Calculated properties

formula & symmetry & functional & remark & ΔE$_{f}$ [eV atom⁻¹] & expt. \\
\hline
GaP & R-3m & PET-MAD-S 1.6 (machine-learned potential) & - & -0.39 & GaP (sphalerite, F-43m): formation enthalpy -24.4 kcal/mol, or -0.529 eV/atom (298 K, dissociation pressure) \\
orthorhombic Hf$_{2}$TiN & No. 71 & MS0 & doubtful: it includes the strain energy of another functional's geometry & -0.96 & - \\